DFT results

At the PBE level, YScAlInN4 (Pmm2) (remark: doubtful: it includes the strain energy of another functional's geometry) shows an energy of mixing from YScIn2N4 and YScAl2N4 in the Pmm2 structure of 21.30 meV/atom.